Simulation summary

crystal & space group & case & theory & remark & result \\
\hline
bare Ge(100), with buckled dimers (p(2×2)) & - & surface Ge atom (bonded to 3 Ge, and to P of the adsorbate; 0.5 Å below the adsorbate-free surface's top heavy atom) beside reacted PCl3 (split into Cl2P (on Ge) and Cl (on Ge)), coverage 0.78 per nm² & r²SCAN on r²SCAN+rVV10 geometries & other products may be lower & ground-state Bader charge of Ge 0.15 e; Bader charge on Ge in the core-hole state, including the charge of the hole -0.20 e \\
Al$_{3}$Ru$_{2}$ & No. 139 & vacancy-mediated migration of Ge, from substitutional Ge on the Ru sublattice plus an Ru vacancy, the most stable pair having Ge on an Al site & r²SCAN & - & Q$_{Bader}$(Ge), lowest-energy state -0.96 e; magnetic moment of the germanium atom in the minimum-energy configuration 0 μB; ΔV$_{rel}$ (ground state) 3.7 Å^3; closest Ge-Ru contact in the lowest-energy structure 2.48 Å; closest Ge-Al contact in the lowest-energy structure 2.65 Å \\